Calculated properties

Crystal; System; Functional; Remark; r(C-H) [Å]; C–C bond length [Å]; Height relative to the topmost heavy atom of the surface before adsorption [Å]
O-covered Mo(110) (0.50 ML, threefold sites, 2×1); "C atom (in C11H19O2; bonded to 3 H and C; one of 6 alike) of reacted 2,2,6,6-tetramethyl-3,5-heptanedione (enol) (split into C11H19O2 (on Mo) and H (on O)), surface coverage 0.55 nm⁻²"; r2SCAN+rVV10; other products may be lower; 1.09; 1.54; 3.2